Computed values

Y8AsP3Te3 in R-3m
functional: r2SCAN+rVV10
plasma frequency: 2.65 eV
root mean square (RMS) electron velocity on the Fermi surface: 3.90 ×10⁵ m/s
ρλ: 30.9 ×10⁻¹⁶ Ω m²
lowest plasma frequency ω_p: 1.75 eV
largest principal plasma frequency: 3.01 eV
ρ_0λ along the best axis: 24.5 ×10⁻¹⁶ Ω m²

Pt3RhCa2Ge4 in P-4m2
functional: r2SCAN
plasma frequency: 4.32 eV
root mean square (RMS) electron velocity on the Fermi surface: 6.23 ×10⁵ m/s
ρλ: 16.9 ×10⁻¹⁶ Ω m²
lowest plasma frequency ω_p: 1.99 eV
largest principal plasma frequency: 5.10 eV
ρ_0λ along the best axis: 12.1 ×10⁻¹⁶ Ω m²

Y2Pt2Ga in C2/c
functional: r2SCAN
plasma frequency: 3.07 eV
root mean square (RMS) electron velocity on the Fermi surface: 3.63 ×10⁵ m/s
ρλ: 20.5 ×10⁻¹⁶ Ω m²
lowest plasma frequency ω_p: 2.48 eV
largest principal plasma frequency: 3.62 eV
ρ_0λ along the best axis: 15.6 ×10⁻¹⁶ Ω m²

SnRh2 in Pnma
functional: r2SCAN
plasma frequency: 2.85 eV
root mean square (RMS) electron velocity on the Fermi surface: 3.12 ×10⁵ m/s
ρλ: 21.3 ×10⁻¹⁶ Ω m²
lowest plasma frequency ω_p: 2.55 eV
largest principal plasma frequency: 3.33 eV
ρ_0λ along the best axis: 18.2 ×10⁻¹⁶ Ω m²